First-principles data

- I41md TaP(001) on Fm-3m HfB12(100): r²SCAN+rVV10 (remark: the work of separation and contact potential missed their lab checks) work of separation (WoS) 3.15 J m⁻², contact potential difference V_CPD -0.30 eV
- AuBCaPt3 (space group P6/mmm), 197Au Mössbauer spectroscopy: r²SCAN ΔEQ(Au) -2.98 mm/s, Vzz(Au) -28.1 ×10²¹ V/m², EFG asymmetry (Au) 0.00
- Ba12N2P5 (space group C2/m): r²SCAN+rVV10 volume per atom 36.6 Å³ per atom
- C14H32B2MnO18 (space group P-1): r²SCAN + spin-orbit coupling MAE/V 0.0019 MJ/m³